Task: estimate the harmonic transition-state theory on rev-vdW-DF2 result for the reaction CCHCHO* + O* → CCHCO* + OH* on Ru(0001) (remark: this method missed its lab check on barriers).
Answer: log10 of the forward rate constant in s⁻¹ (200 °C, per site at unit coverages) -3.1, log10 of the forward rate constant in s⁻¹ (300 °C, per site at unit coverages) -0.3, log10 of the forward rate constant in s⁻¹ (400 °C, per site at unit coverages) 1.6 and log10 of the backward rate constant in s⁻¹ (300 °C, per site at unit coverages) 3.8

Q: What does harmonic transition-state theory on rev-vdW-DF2 give for the reaction CH3CC* → CH2CC* + H* on Mo(110) (remark: this method missed its lab check on barriers)?
A: The log10 of the forward rate constant in s⁻¹ (200 °C) is 6.8, the log10 of the forward rate constant in s⁻¹ (300 °C) is 7.9, the log10 of the forward rate constant in s⁻¹ (400 °C) is 8.6 and the log10 of the backward rate constant in s⁻¹ (300 °C, per site at unit coverages) is 8.2.